Computed values

Within r²SCAN, a Zn atom (bonded to 4 O; to 5 O without the defect; 3.40 Å from the defect) at an O vacancy (charge +2; the missing O was bonded to 1 In, 1 Ga and 2 Zn; nearest metals Zn at 1.6 Å, In at 2.3 Å, Zn at 2.3 Å, Ga at 2.7 Å and In at 3.4 Å) in a-InGaZnO₄ (cooling rate 270 K/ps) (remark: such values missed their lab check; a learned potential made the glass) is found to have a ⁶⁷Zn NMR quadrupolar coupling parameter C_Q of 19.3 MHz and a η (EFG) of 0.88. A Zn atom (bonded to 4 O; 3.84 Å from the defect) at an O vacancy (charge 0; the missing O was bonded to 2 In and 2 Zn; nearest metals Zn at 1.6 Å, In at 2.0 Å, Zn at 2.2 Å, In at 2.6 Å and Zn at 2.7 Å) in In-Zn-O in the amorphous phase (In:Zn at. ratio 1:3) was studied in r²SCAN (remark: such values missed their lab check; a learned potential made the glass; it may ionize in a larger cell), where its ⁶⁷Zn NMR quadrupolar coupling parameter C_Q equals 15.0 MHz and its η (EFG) equals 0.42. Within HSE06 on r²SCAN geometries, a Zn atom (bonded to 4 O; 3.71 Å from the defect) at an O vacancy (charge 0; the missing O was bonded to 2 Ga and 2 Zn; nearest metals Ga at 1.6 Å, Ga at 1.7 Å, Zn at 2.6 Å, Zn at 2.8 Å and Zn at 3.3 Å) in Ga-Zn-O in the amorphous phase (Ga:Zn at. ratio 1:2) (remark: such values missed their lab check; a learned potential made the glass; includes a lasting rearrangement of the glass) is found to have a ⁶⁷Zn NMR quadrupolar coupling parameter C_Q of 19.7 MHz. Within LAK on r²SCAN geometries, a Zn atom (bonded to 4 O; 3.95 Å from the defect) at an O vacancy (charge 0; the missing O was bonded to 3 In and 1 Zn; nearest metals In at 1.8 Å, Zn at 1.8 Å, In at 2.2 Å, In at 2.9 Å and Zn at 3.7 Å) in amorphous mixed oxide of indium, gallium and zinc in the atomic proportions 1:1:2 (remark: such values missed their lab check; a learned potential made the glass) is found to have a ⁶⁷Zn NMR quadrupolar coupling parameter C_Q of 21.7 MHz. Within HSE06 on r²SCAN geometries, a Zn atom (bonded to 4 O; 3.05 Å from the defect) at an O vacancy holding two H (charge 0; as two H on metals; the missing O was bonded to 4 Zn; nearest metals Zn at 1.9 Å, Zn at 2.0 Å, Zn at 2.1 Å, Zn at 2.1 Å and Zn at 3.7 Å) in amorphous mixed oxide of indium, gallium and zinc in the atomic proportions 1:1:4 (remark: such values missed their lab check; a learned potential made the glass; includes a lasting rearrangement of the glass) is found to have a ⁶⁷Zn NMR quadrupolar coupling parameter C_Q of 17.0 MHz. Within LAK on r²SCAN geometries, a Zn atom (bonded to 4 O; 2.95 Å from the defect) at interstitial H (charge -1; as a hydroxyl; nearest metals Zn at 2.4 Å, Zn at 2.4 Å, Zn at 2.4 Å, Ga at 2.9 Å and Zn at 2.9 Å) in Ga-Zn-O in the amorphous phase (Ga:Zn at. ratio 1:5) (remark: such values missed their lab check; a learned potential made the glass; metals trap two of the electrons, and in HSE06 such forms are almost never as stable as charge +1) is found to have a ⁶⁷Zn NMR quadrupolar coupling parameter C_Q of 21.7 MHz. Within LAK on r²SCAN geometries, a Zn atom (bonded to 4 O; 3.07 Å from the defect) at interstitial H (charge -1; as H on metal; nearest metals Zn at 1.7 Å, In at 1.8 Å, In at 3.1 Å, Zn at 3.1 Å and In at 3.3 Å) in In-Zn-O in the amorphous phase (In:Zn at. ratio 1:1) (remark: such values missed their lab check; a learned potential made the glass; usually not the lowest form at this charge; includes a lasting rearrangement of the glass; the sign means little, as η is near 1) is found to have a ⁶⁷Zn NMR quadrupolar coupling parameter C_Q of -17.4 MHz. Within LAK on r²SCAN geometries, a Zn atom (bonded to 4 O; 3.66 Å from the defect) at interstitial H (charge +1; as a hydroxyl; nearest metals In at 2.5 Å, In at 2.7 Å, In at 2.8 Å, Zn at 2.8 Å and In at 2.9 Å) in amorphous mixed oxide of indium, gallium and zinc in the atomic proportions 2:1:2 (remark: such values missed their lab check; a learned potential made the glass; includes a lasting rearrangement of the glass; the sign means little, as η is near 1) is found to have a ⁶⁷Zn NMR quadrupolar coupling parameter C_Q of -26.2 MHz. A Zn atom (bonded to 4 O; 3.78 Å from the defect) at an O vacancy (charge +2; the missing O was bonded to 2 In and 1 Zn; nearest metals Zn at 2.2 Å, In at 2.3 Å, In at 2.7 Å, Zn at 3.2 Å and In at 3.3 Å) in amorphous mixed oxide of indium, gallium and zinc in the atomic proportions 5:1:3 was studied in HSE06 on r²SCAN geometries (remark: such values missed their lab check; a learned potential made the glass), where its ⁶⁷Zn NMR quadrupolar coupling parameter C_Q equals 21.2 MHz. A Zn atom (bonded to 5 O; 3.48 Å from the defect) at an O vacancy (charge 0; the missing O was bonded to 2 In and 1 Ga; nearest metals In at 1.7 Å, In at 2.3 Å, Ga at 2.4 Å, Ga at 3.1 Å and Zn at 3.5 Å) in amorphous mixed oxide of indium, gallium and zinc in the atomic proportions 3:1:2 was studied in HSE06 on r²SCAN geometries (remark: such values missed their lab check; a learned potential made the glass; it may ionize in a larger cell), where its ⁶⁷Zn NMR quadrupolar coupling parameter C_Q equals 22.9 MHz. A Zn atom (bonded to 5 O; 2.72 Å from the defect) at interstitial H (charge -1; as a hydroxyl; nearest metals Zn at 2.4 Å, In at 2.7 Å, Ga at 2.7 Å, Zn at 2.7 Å and In at 2.8 Å) in amorphous mixed oxide of indium, gallium and zinc in the atomic proportions 1:3:2 was studied in LAK on r²SCAN geometries (remark: such values missed their lab check; a learned potential made the glass; metals trap two of the electrons, and in HSE06 such forms are almost never as stable as charge +1; includes a lasting rearrangement of the glass), where its ⁶⁷Zn NMR quadrupolar coupling parameter C_Q equals -27.5 MHz. Within HSE06 on r²SCAN geometries, a Zn atom (bonded to 5 O; 3.04 Å from the defect) at interstitial H (charge +1; as a hydroxyl; nearest metals Zn at 2.5 Å, In at 2.7 Å, In at 2.7 Å, In at 2.7 Å and Zn at 2.9 Å) in amorphous mixed oxide of indium, gallium and zinc in the atomic proportions 2:1:3 (remark: such values missed their lab check; a learned potential made the glass; includes a lasting rearrangement of the glass) is found to have a ⁶⁷Zn NMR quadrupolar coupling parameter C_Q of 19.1 MHz. Within HSE06 on r²SCAN geometries, a Zn atom (bonded to 4 O at 1.99 to 2.06 Å) in amorphous mixed oxide of indium, gallium and zinc in the atomic proportions 3:1:1 (no defects, quench #2) (remark: such values missed their lab check; a learned potential made the glass) is found to have a ⁶⁷Zn NMR quadrupolar coupling parameter C_Q of 21.6 MHz. A Zn atom (bonded to 4 O; 2.68 Å from the defect) at interstitial H (charge -1; as a hydroxyl; nearest metals Ga at 2.5 Å, Zn at 2.7 Å, In at 2.7 Å, Zn at 3.1 Å and In at 3.2 Å) in amorphous In-Ga-Zn oxide (In:Ga:Zn = 4:1:1) was studied in LAK on r²SCAN geometries (remark: such values missed their lab check; a learned potential made the glass; it may ionize in a larger cell; metals trap two of the electrons, and in HSE06 such forms are almost never as stable as charge +1), where its ⁶⁷Zn NMR quadrupolar coupling parameter C_Q equals -29.1 MHz. Within r²SCAN, a Zn atom (bonded to 4 O; 2.49 Å from the defect) at interstitial H (charge -1; as H on metal; nearest metals Ga at 1.9 Å, In at 2.0 Å, Zn at 2.5 Å, In at 3.0 Å and In at 3.1 Å) in amorphous In-Ga-Zn oxide (In:Ga:Zn = 2:1:1) (remark: such values missed their lab check; a learned potential made the glass; usually not the lowest form at this charge) is found to have a ⁶⁷Zn NMR quadrupolar coupling parameter C_Q of 30.9 MHz and a η (EFG) of 0.44. A Zn atom (bonded to 4 O; 2.56 Å from the defect) at interstitial H (charge -1; as a hydroxyl; nearest metals Zn at 2.5 Å, Zn at 2.6 Å, In at 2.7 Å, Ga at 3.0 Å and Zn at 3.0 Å) in amorphous In-Ga-Zn oxide (In:Ga:Zn = 1:3:6) was studied in r²SCAN (remark: such values missed their lab check; a learned potential made the glass; it may ionize in a larger cell; metals trap two of the electrons, and in HSE06 such forms are almost never as stable as charge +1; includes a lasting rearrangement of the glass; the sign means little, as η is near 1), where its ⁶⁷Zn NMR quadrupolar coupling parameter C_Q equals 25.9 MHz and its η (EFG) equals 0.97.